Compound  Symmetry  Theory  Computed bandgap [eV]
anti-Ruddlesden-Popper Ca4Sb2O  -  HSE06  1.54
BaMgSiO4  I-4, no. 82  r²SCAN  5.08
CsFe2AsS  I4mm, no. 107  r²SCAN  0.54